First-principles data

Calculations on CrPt4NiP [No. 123] with BEEF-vdW yield a density of states within about 0.2 eV of the Fermi energy of 0.921 states/eV per atom, a spin polarization ratio near the Fermi energy of 81.86 % and a maximum site-projected spin moment of 2.953 μB.

With PBEsol+D3, we obtain for LiO3 [No. 44] a density of states within about 0.2 eV of the Fermi energy of 0.190 states/eV per atom and a ⟨vF⟩ of 3.519 10⁵ m/s.

With mBEEF, we obtain for Y2CoNi4Si3 [No. 115] a density of states within about 0.2 eV of the Fermi energy of 0.613 states/eV per atom, a spin polarization ratio near the Fermi energy of -2.72 % and a maximum site-projected spin moment of 1.848 μB.

Calculations on V4Pd [No. 69] (at a pressure of 12 GPa) with GGA-PBEsol yield a density of states within about 0.2 eV of the Fermi energy of 1.145 states/eV per atom.

With TM, we obtain for LaIrSbO6 [No. 149] a density of states within about 0.2 eV of the Fermi energy of 0.526 states/eV per atom, a spin polarization ratio near the Fermi energy of -92.92 % and a maximum site-projected spin moment of 0.641 μB.

Calculations on WSi [No. 198] (lattice fixed to that of CrSi) with OFR2 yield a density of states within about 0.2 eV of the Fermi energy of 0.469 states/eV per atom.

Calculations on rock-salt ScN (-0.5% equibiaxial strain in (001)) with DFT-LDA yield a density of states within about 0.2 eV of the Fermi energy of 0.030 states/eV per atom.

With OFR2, we obtain for FeCo2Sn [No. 123] a density of states within about 0.2 eV of the Fermi energy of 0.496 states/eV per atom, a ⟨vF⟩ of 3.949 10⁵ m/s, a spin polarization ratio near the Fermi energy of -20.97 % and a maximum site-projected spin moment of 2.873 μB.

Calculations on HfTiMo2Si4 [Pmm2] (at 6 GPa) with GGA-PBEsol yield a density of states within about 0.2 eV of the Fermi energy of 0.415 states/eV per atom.

With GGA-PBEsol, we obtain for NiTe [No. 87] a density of states within about 0.2 eV of the Fermi energy of 0.694 states/eV per atom, a Voigt–Reuss–Hill shear modulus of 25.33 GPa, a polycrystalline Young's modulus (Hill) of 69.35 GPa, an elastic constant C11 of 99.21 GPa, an elastic constant C12 of 80.80 GPa and an elastic constant C13 of 67.59 GPa.

With GGA-PBEsol, we obtain for La4NbAs2Te [No. 10] (lattice fixed to that of La4SbAs2Te) a density of states within about 0.2 eV of the Fermi energy of 1.253 states/eV per atom, a Voigt–Reuss–Hill shear modulus of 23.41 GPa, a polycrystalline Young's modulus (Hill) of 60.92 GPa, a νH of 0.301, a longitudinal wave speed cL in a polycrystal of 3.626 km/s and a transverse elastic wave velocity in the polycrystal of 1.934 km/s.

With DFT-LDA, we obtain for ScPt5As [P4/mmm] (on the lattice of ScPt5P) a density of states within about 0.2 eV of the Fermi energy of 0.218 states/eV per atom.

Calculations on Hg2Cd2S3Se [No. 123] (lattice fixed to that of Pb2Cd2S3Se) with r2SCAN meta-GGA yield a density of states within about 0.2 eV of the Fermi energy of 0.276 states/eV per atom.

With GGA-PBEsol, we obtain for tetragonal TiIr (uniaxially strained by +1.6% along [110], zero transverse strain) a density of states within about 0.2 eV of the Fermi energy of 0.987 states/eV per atom, a ⟨vF⟩ of 4.215 10⁵ m/s, an E(ε) − E(0) of 3.168 meV atom⁻¹ and a σ (uniaxial, tension positive) of 5.271 GPa.

Calculations on D022 VPt3 [I4/mmm] (-3% uniaxial strain along [001]) with r2SCAN meta-GGA yield a density of states within about 0.2 eV of the Fermi energy of 0.816 states/eV per atom, a ⟨vF⟩ of 3.622 10⁵ m/s, a spin polarization ratio near the Fermi energy of 48.08 %, a maximum site-projected spin moment of 1.280 μB, an E(ε) − E(0) of 10.77 meV atom⁻¹ and a σ (uniaxial, tension positive) of -7.300 GPa. Measurements on unstrained VPt3 (phase not stated) find an ordered moment of 1 μB (for V, 1.7 K, atomically ordered).

With HSE06 hybrid DFT, we obtain for Ti5Mo4Ir [No. 123] a density of states within about 0.2 eV of the Fermi energy of 1.058 states/eV per atom.

Calculations on NiO [Pm-3m] with GGA-PBEsol (remark: not the ground state; doubtful: the cell isn't fully relaxed) yield a density of states within about 0.2 eV of the Fermi energy of 1.140 states/eV per atom, a ⟨vF⟩ of 2.149 10⁵ m/s, a spin polarization ratio near the Fermi energy of -45.37 % and a maximum site-projected spin moment of 1.418 μB. In the lab, NiO (rock salt, Fm-3m) shows an ordered moment of 2 μB (for Ni).

Calculations on Au5GaP [No. 123] with optB88-vdW yield a density of states within about 0.2 eV of the Fermi energy of 0.346 states/eV per atom.

With r2SCAN meta-GGA, we obtain for Ta3Ni4 [No. 139] (-2% uniaxial deformation along [100]) a density of states within about 0.2 eV of the Fermi energy of 0.469 states/eV per atom, an E(ε) − E(0) of 2.763 meV atom⁻¹ and a σ (uniaxial, tension positive) of -3.111 GPa.

Calculations on RhMoO5 [No. 38] (at a pressure of 2 GPa) with TM yield a density of states within about 0.2 eV of the Fermi energy of 0.320 states/eV per atom.

With DFT-LDA, we obtain for TiOsFeAl [F-43m] (+3.6% biaxial strain in the (001) plane, other dimensions held) a density of states within about 0.2 eV of the Fermi energy of 0.884 states/eV per atom, a ⟨vF⟩ of 2.540 10⁵ m/s, a spin polarization ratio near the Fermi energy of -51.86 %, a maximum site-projected spin moment of 0.842 μB, a magneto-crystalline anisotropy energy per atom (positive values indicate an easy axis) of -0.130 meV atom⁻¹ and an E_MCA/V (easy axis positive) of -1.528 MJ/m³.

Calculations on Y2Pt2In [No. 127] (+3% equibiaxial strain in (001)) with r²SCAN+SOC (remark: doubtful) yield a density of states within about 0.2 eV of the Fermi energy of 0.471 states/eV per atom.

With DFT-LDA, we obtain for Hf3Rh4Ni [No. 123] (remark: doubtful: the average over energy may be far from the value at the Fermi level itself, and can even change the other way) a density of states within about 0.2 eV of the Fermi energy of 0.424 states/eV per atom.

Calculations on Te3As4 [No. 166] with SCAN+rVV10 yield a density of states within about 0.2 eV of the Fermi energy of 0.096 states/eV per atom.